Calculated properties

orthorhombic intermetallic AgPdPb<sub>8</sub> (C222) by r²SCAN (remark: doubtful: the cell and its end members may not have kept one structure) -> PdPb<sub>4</sub>–AgPb<sub>4</sub> mixing energy (Ccce endmembers as reference) -4.602 meV atom⁻¹